Computed values

Compound, System, Functional, Remark, Shortest bond from adsorbate S to surface W [Å]
"H2S adsorbed on bare tetragonal W2N(001), of the β-Mo2N type", "coverage 0.68 per nm², intact", vdW-DF2, "the clean slab may have lower forms; the surface is metastable, as it has a lower form; at best metastable, as a reacted form is lower in r2SCAN+rVV10; a bond of the surface opens", 2.65